DFT (r2SCAN) predicts that Ce1 Na3 S6 Sn2 (space group C2/m, No. 12) has a density of states at the Fermi level with spin-orbit coupling of 0.45 per eV per atom.
r²SCAN+rVV10 predicts that Pd5 Sb1 Se2 (space group I4/mmm, No. 139) has a g(E_F) of 0.55 per eV per atom.
DFT (r2SCAN) gives O8 Se2 Sr1 Tl2 (space group R-3m, No. 166) a mean Bader atomic volume of thallium of 26.5 Å3, a mean Bader atomic volume of strontium of 17.6 Å3, a mean Bader atomic volume of selenium of 8.2 Å3 and a mean Bader atomic volume of oxygen of 15.7 Å3.
DFT (r2SCAN) predicts that Eu1 Ir1 Os1 Si2 (space group I-4m2, No. 119) has a magnetization M of 1.36 μ_B/atom.
DFT (r2SCAN) predicts that Ga2 Lu1 (space group Imma, No. 74) has a mean Bader atomic volume of lutetium of 15.9 Å3 and a mean Bader atomic volume of gallium of 20.4 Å3.
DFT (r2SCAN) predicts that Cu2 Ga1 Ge1 Y1 (space group P4/nmm, No. 129) has a bulk modulus B_0 of 110 GPa.
r²SCAN+rVV10 shifted to the HSE06 gap gives Cl6 Na2 Rh1 Tl1 (space group R3, No. 146) a long-wavelength index of refraction of 1.95, a high-frequency dielectric constant of 3.79, a n(589 nm) of 2.04, a birefringence Δn at long wavelengths of 0.015, an optical anisotropy Δn (589 nm) of 0.023 and an Abbe no. of 12.
DFT (r2SCAN) predicts that Ga4 Ru1 Y1 (space group Pmma, No. 51) has a bare Drude plasma energy of 3.78 eV, a lowest principal unscreened plasma frequency of 3.43 eV, a lowest plasmon energy ħω_pl of 14.72 eV, a solar absorptivity of the opaque material of 46 %, a VLT (10 nm film) of 20 % and a bandwidth of hyperbolic dispersion of 0.00 eV.
DFT (r2SCAN) gives Ni1 Ru2 Sc4 Zn1 (space group R-3m, No. 166) an imaginary part of the interband dielectric function at 3 eV of 14 and an imaginary part of the interband dielectric function at 5 eV of 9.7.
r²SCAN+rVV10 predicts that KLaAg2Sb2 (space group P-3m1) has an electron DOS mass m_de of 1.6 m0, an effective conduction band density of states (300 K) of 4.9e+19 per cm³, an energy separation between the two lowest conduction bands of 1.18 eV, a hole effective mass of 0.18 m0, a m*_DOS,h of 0.49 m0 and an effective valence band density of states (300 K) of 8.7e+18 per cm³.
DFT (r2SCAN) predicts that Ni3 P1 S1 (space group P21/m, No. 11) has an imaginary part of the interband dielectric function at 0.5 eV of 93, an imaginary part of the interband dielectric function at 0.75 eV of 46, an imaginary part of the interband dielectric function at 1 eV of 26, an imaginary part of the interband dielectric function at 1.25 eV of 21, an imaginary part of the interband dielectric function at 1.5 eV of 14 and an imaginary part of the interband dielectric function at 2 eV of 11.
DFT (r2SCAN) predicts that Ni1 Pt3 (space group Cmmm, No. 65) has a site-resolved magnetic moment (Ni) of 1.13 Bohr magnetons.